DFT results

PBEsol on r2SCAN+rVV10 geometries gives a short-circuited W(110)/Hf₀.₅Zr₀.₅O₂(001)/W(110) capacitor with a polar Pca2_1 film (8 cation planes thick, ordered alloy, bcc W strained to fit the film, single domain, polarization counted from cubic fluorite, with Ge in place of all the outermost cations at its top interface) (remark: not checked against measurements; an interface reacted) a ΔΦBn (mean of top and bottom interfaces, up minus down polarization) of -0.86 eV and a Eup − E_down per unit area of -0.09 J m⁻².
r2SCAN predicts that a pair made of a Li interstitial and substitutional Li on the Ga site in monoclinic Ga₂O₃ (charge -1, on the Ga site with 6 O at 1.94 to 2.08 Å, atom: O with 2 Ga at 1.79 Å and 1 Li at 1.83 Å, 1.8 Å from the defect) has a ground-state Bader charge of O of -1.31 e and a change in O Bader charge relative to the perfect crystal of -0.01 e.
optB88-vdW//rev-vdW-DF2 predicts that AlH2(N(CH3)3) adsorbed on Al-terminated D023-ZrAl3(110) (remark: the same calculation in rev-vdW-DF2 missed its lab check) has a formation energy relative to Al(s), CH₄(g), NH₃(g) and H₂(g) of 0.95 eV.
PBEsol predicts that Zn diffusion along the Cu(111)/Ru(0001) coincidence interface (heterointerface cell of 13:12 surface cells at 16.1°, Ru lattice strained to fit by -2.7% and -2.7%) (remark: the same calculation in r2SCAN missed its lab check; an idealized interface) has an Em of the Zn–vacancy complex on Cu sites, ∥ [-101] of 0.80 eV, an Em of the Zn–vacancy complex on Cu sites, ∥ [1-21] of 0.80 eV, an Em(Zn_i) along [-101], interstitial or interstitialcy of 0.42 eV and an Em(Zn_i) along [1-21], interstitial or interstitialcy of 0.42 eV.
r2SCAN gives interstitial O in monoclinic ZrO₂ (total spin moment of 0 μB in the 0 charge state and 1 μB in the -1 charge state) (remark: a lower electronic state was found; one charge is never the lowest (negative U); one vibration describes it poorly; the host also self-traps holes; such barriers missed their lab check, and real ones can be far lower) an Eb,p (classical, CC diagram, q = -1 before capture) of 0.03 eV.
HSE06 ΔSCF on r2SCAN+rVV10 geometries predicts that a C atom (in C5HF6O2, which has no bond to the surface; bonded to 3 F and C; one of 2 alike) of reacted hexafluoroacetylacetone (enol) (split into C5HF6O2 (with no bond to the surface) and H (on N)) on AlN(0001) slab with a mixed top termination of 75% Al–NH₂ and 25% Al–NH₃ (adsorption density 1.00 nm⁻²) (remark: not checked against measurements; the slab has an unscreened polarization field; other products may be lower) has a core-level shift of C 1s with respect to the C bonded to 3 F and C in gaseous hexafluoroacetylacetone, averaged over 2 such atoms of -3.08 eV.
ωB97X-D3(BJ) predicts that the gas-phase formation of SiH₂ClN(CH₃)₂ and SiH(CH₃)₃ from SiH₃N(CH₃)₂ and SiCl(CH₃)₃ via ligand exchange has an internuclear separation of the reacting Si–H bond in the first reactant of 1.49 Å, a BO_Mayer(Si–H) of the reacting bond in reactant 1 of 0.95, an atomic charge of Si in the first reactant from Hirshfeld population analysis of 0.34 e, a r(Si-Cl) for the reacting bond of reactant 2 of 2.08 Å, a Mayer bond order of the reacting Si-Cl bond in the second reactant of 1.09 and a Hirshfeld charge on Si in the second reactant of 0.39 e.
HSE06 predicts that N on O's site next to Zr on La's site in hexagonal La2O3 (P-3m1) (charge +3, spin 1/2, on the O site with 4 La at a mean 2.39 Å, about C1 symmetry, nucleus: La with 7 O at 2.31 to 2.94 Å and 1 N at 2.70 Å, 2.7 Å from the atom with the most spin) (remark: the isotropic part lacks core polarization) has a principal ¹³⁹La hyperfine coupling of smallest magnitude of 16.9 MHz, an intermediate-magnitude principal value of the HFC tensor A(¹³⁹La) of 17.8 MHz and a principal ¹³⁹La hyperfine coupling of largest magnitude of 59.3 MHz.
DD-PBE0 on HSE06 geometries gives substitutional Os on the Ti site in rutile TiO₂ (charge +1, spin 3/2, about D2h symmetry, nucleus: Ti with 6 O at 1.91 to 2.01 Å, 3.6 Å from the atom with the most spin, mean of 4 alike) (remark: hardly checked against measurements for such a metal) a ⁴⁷Ti isotropic hyperfine coupling constant of -0.24 MHz and a ⁴⁷Ti anisotropic hyperfine coupling b (A∥ = a + 2b) of -0.20 MHz.
rev-vdW-DF2 predicts that an antiparallel bilayer of ZnCl₂ with the CdI₂ structure on top of GaS, stacking sequence AbbA BaC (sites labeled bottom to top, uppercase for anions and lowercase for cations, strained to the same lattice parameter) (remark: not checked against measurements) has a VBM relative to the vacuum level above of -6.369 eV and an energy of the conduction band bottom with the top-side vacuum level set to zero of -3.885 eV.
PBEsol gives perovskite BaTiO3 with 4 La for Ba and 4 Al for Ti in 8 formula units (one quasi-random cell, stress-free, space group Cc, pseudocubic axes a ≤ b ≤ c) (remark: the same calculation in PBEsol on the r2SCAN+rVV10 structure missed its lab check) an optical dielectric constant along the a axis of 5.53, a relative permittivity at optical frequencies for E ∥ b of 5.53 and an optical dielectric constant along the c axis of 5.52.
HSE06 on r2SCAN geometries predicts that a Ga atom (bonded to 4 O; 2.56 Å from the defect) at an O vacancy (charge +2; the missing O was bonded to 2 Ga and 1 Zn; nearest metals Zn at 2.1 Å, Ga at 2.4 Å, Ga at 2.6 Å, Ga at 2.9 Å and Ga at 3.2 Å) in amorphous Ga-Zn oxide (Ga:Zn = 5:1) (remark: such values missed their lab check; a learned potential made the glass) has a quadrupole interaction constant C_Q of the ⁷¹Ga nucleus of 25.8 MHz.
PBE0-D3(BJ)//ωB97X-D3(BJ) predicts that the gas-phase dissociative electron attachment e⁻ + V(O)Et3 → V(O)Et2⁻ (rearranged) + C2H5 (remark: not checked against measurements) has a thermochemical threshold at 0 K of 0.79 eV.
LDA gives AlN, layered hexagonal, buckling suppressed by constraint, cation-site dopants Ca (4.17%) and Ge (4.17%) (fully relaxed Al₄₄Ca₂Ge₂N₄₈ supercell, one special quasi-random structure) (remark: not checked against measurements) a relative energy with respect to the wurtzite phase of 201.2 meV per formula unit.
r2SCAN+rVV10 gives a single Au adatom on single-layer WS₂ with its in-plane lattice constant expanded by 3% in both directions an adatom–S bond length (shortest) at the most stable site of 2.32 Å, a height h at the preferred adsorption site, above the top atom of the clean surface of 2.28 Å, a Bader partial charge at the energetically preferred site of -0.08 e and an absolute value of the Hirshfeld-projected spin moment on the adatom, most stable site of 0.67 μB.
rev-vdW-DF2 gives O at a subsurface interstitial site of the C54-phase TiSi₂(131) surface terminated by both Si and Ti (a < b < c setting, O coverage 1.4 nm⁻², lowest-energy site ≤ 2.15 Å deep) (remark: run without spin, though it may be magnetic) a lowest of the three O normal-mode frequencies in a rigid host of 248 cm^-1, a frequency ν of the second stiffest of the three localized O modes with the host held fixed of 321 cm^-1 and a largest of the three oxygen vibration frequencies in the rigid-lattice approximation of 626 cm^-1.
r2SCAN ΔSCF on HSE06 geometries gives a Hf atom (bonded to 6 O at 1.97 to 2.40 Å; 3.1 Å from the defect's centre; 1.3 Å into the orthorhombic Hf0.5Zr0.5O2 from the interface) at an O vacancy with added N (charge +5; 1.4 Å into the amorphous SiO2 from the interface) in a stack of orthorhombic Hf0.5Zr0.5O2(100) on amorphous SiO2 (remark: atoms' shifts narrowly missed their lab check; one small model of the interface; the alloy is an ordered stand-in; includes a wider rearrangement of the stack; atoms move off their sites; a final state kept from drawing electrons into an empty level; the frozen core made Hf's shifts 21% too large in test molecules) a Hf 4f binding-energy shift relative to the defect-free orthorhombic Hf₀.₅Zr₀.₅O₂ mean line of 1.35 eV.
ωB97M-V/C-PCM//B3LYP-D4 predicts that the cleavage of the Si-N bond in Si(NH₂)₃-NH₂ (Si3N4 cluster model) by aqueous HF in the presence of H₃PO₄ (microsolvated by 3 additional H2O, c(preassociated etchant) = 1 mol/L, associative path) (remark: this method missed its lab check; the change with temperature is unreliable; another of the molecules may react from a side branch more easily; ωB97M-V's Si-N barriers are far below those from measured etch rates) has a log₁₀(k_TST/s⁻¹) per bond (80 °C, [preassociated etchant] = 1 M) of 6.7 and a log₁₀(k_TST/s⁻¹) per bond (160 °C, [preassociated etchant] = 1 M) of 7.9.
r2SCAN on HSE06 geometries predicts that substitutional Ir on the Si site in 4H-SiC (4H polytype, charge -2, spin 3/2, on the hexagonal site of Si, about C3v symmetry, nucleus: C with 3 Si at 1.82 to 1.83 Å and 1 Ir at 2.06 Å, 2.06 Å from the atom with the most spin, mean of 3 alike) has an integrated spin magnetization in the atom's Voronoi volume of 0.181 electrons.
RPBE//r2SCAN+rVV10 gives the etch step (*O)2SiF2 + HF(g) → (*O)SiF3 + *OH (HF breaking the Si-O back bond, with a neighbouring group of the surface as the proton's relay; once the site has reacted with 1 HF) on SiO₂ (amorphous, free surface OH: 1.4 nm⁻²) (Si site with initial bond lengths Si-F 1.58, 1.58 Å and Si-O 1.59, 1.61 Å, breaking the 1.61 Å bond, 1.45 nm² cell) (remark: not checked against measurements; one patch of a glass that a learned potential made; one site of one small amorphous model; the surface is metastable, as it has a lower form) an initial-state adsorption energy Ead (negative for binding) of 0.05 eV.
PBEsol on HSE06 geometries gives Al on Hf's site next to interstitial H in HfO2 (Pca21) (charge +1, spin 1/2, about C1 symmetry, nucleus: Al with 5 O at 1.85 to 1.97 Å and 1 H at 2.12 Å, part of the defect, 2.47 Å from the atom with the most spin) (remark: a lower, rearranged state exists; the electron may be partly the host's own; the isotropic part lacks core polarization) an isotropic component of the aluminum-27 hyperfine interaction of -5.67 MHz and a ²⁷Al anisotropic hyperfine constant b (A∥ = a + 2b) of 0.65 MHz.
HSE06+D3(BJ)//r2SCAN+rVV10 gives a single Cr adatom on bare InP(110) (remark: the same calculation in r2SCAN+rVV10 missed its lab check on metal adatoms; the adatom is metastable, as it's lower once it enters or rearranges the surface; it lies within the top layers, so is no ordinary adatom) an E_ads (vs. isolated atom, negative = bound) of -2.127 eV.
r2SCAN+rVV10 predicts that the reaction Si-H* + Ti(NMe2)4 → Si-Ti(NMe2)3* + HNMe2 (ligand exchange on a hydrogen-ended surface) on Si(110):H (one H per top-layer Si) (periodic cell with a 1.25 nm² cross section) has a net change over the step in the simulation cell's out-of-plane dipole (positive outwards, initial surface to final surface, any gas-phase product removed) of 0.70 e Å.
rev-vdW-DF2 predicts that an ordered monolayer of the thiol C18H38S (R-SH → RS* + ½ H2, R = octadecyl) on clean Ru(0001) (areal density 4.54 nm⁻², 2-molecule supercell) (remark: this kind of calculation missed its lab check) has a monolayer thickness (top atom of the uncoated surface to top atom of the molecules, excluding H) of 20.4 Å.